| Crystal | Space group | Case | Method | Remark | Result |
|---|---|---|---|---|---|
| monoclinic PbCd<sub>4</sub>Te<sub>2</sub>Se<sub>3</sub> | #8 | - | HSE06 hybrid DFT | doubtful: it includes the strain energy of another functional's geometry | mixing enthalpy with respect to Imm2 PbCd<sub>4</sub>Te<sub>5</sub> and Imm2 PbCd<sub>4</sub>Se<sub>5</sub> 1.53 meV per atom |
| orthorhombic HfCl<sub>3</sub>Br | #31 | - | optB88-vdW | - | minimum optical phonon frequency ω<sub>min</sub> at the Γ point (imaginary modes negative) 38.17 1/cm |
| Fe5In | P-3m1 | - | GGA-PBEsol | - | electronic DOS in a window of about ±0.2 eV centered on the Fermi energy 0.687 states/eV per atom; degree of spin polarisation around E<sub>F</sub> -18.18 %; Voigt–Reuss–Hill shear modulus 66.35 GPa; modulus of elasticity (Hill average) 175.6 GPa; elastic tensor component C<sub>11</sub> 314.6 GPa; elastic tensor component C<sub>12</sub> 123.9 GPa |
| monoclinic HfGe<sub>3</sub>S<sub>2</sub>Se<sub>6</sub> | #6 | - | BEEF-vdW | - | electronic DOS in a window of about ±0.4 eV centered on the Fermi energy 0.241 states/eV per atom |
| Hf3Ru2Ir | P4/mmm | - | r2SCAN meta-GGA | - | cell volume per atom 17.0 Å^3/atom |
| monoclinic Ca<sub>2</sub>ZrSnN<sub>4</sub> | #10 | - | HSE06 hybrid DFT | without LO-TO splitting | top zone-centre optical mode 635 1/cm |
| tetragonal ScNbMoGa | #99 | +1% biaxial strain in the (110) plane | r2SCAN meta-GGA | - | cell volume per atom 17.8 Å^3/atom |
| tetragonal Li<sub>2</sub>ZnSnS<sub>4</sub> | #121 | - | r²SCAN+D3(BJ) | - | average electron effective mass 0.29 mₑ |
| NaLi2I3Br6 | C2/m | - | GGA-PBEsol | - | reciprocal of the direction-averaged inverse hole effective mass 1.130 mₑ; maximum zone-centre vibrational frequency of the computational cell 241.3 1/cm; mixing enthalpy with respect to R-3m NaIBr<sub>2</sub> and R-3m LiIBr<sub>2</sub> -0.426 meV per atom |
| monoclinic Ba<sub>4</sub>SiGeO<sub>4</sub>Se<sub>4</sub> | #6 | - | r2SCAN meta-GGA | without LO-TO splitting | top zone-centre optical mode 897 1/cm |
| tetragonal AuFe<sub>2</sub>Zn | #123 | - | r2SCAN meta-GGA | without LO-TO splitting | top zone-centre optical mode 238 1/cm |
| trigonal InGa<sub>5</sub>P<sub>3</sub>Bi<sub>3</sub> | #156 | - | GGA-PBEsol | - | minimum optical phonon frequency ω<sub>min</sub> at the Γ point (imaginary modes negative) 15.96 1/cm |